DFT results

Compound	Symmetry	Case	Method	Remark	γ_surf [J/m²]
NbAlO4	C2/c, monoclinic	(110) facet, 8.6 Å thin film	HSEsol	doubtful: it includes the strain energy of another functional's geometry	1.67
SrAu2Sn2	P21/m	(010) surface, 4.6 Å film	r2SCAN+SOC	doubtful: it includes the strain energy of another functional's geometry	0.62
CuPt3	R-3m, rhombohedral	(10-10) facet, 6.3 Å thin film	PET-MAD-S 1.6 (machine-learned potential)	-	2.00
wurtzite BiIn	-	(11-20) facet, 9.5 Å thin film	WC	doubtful: it includes the strain energy of another functional's geometry	0.29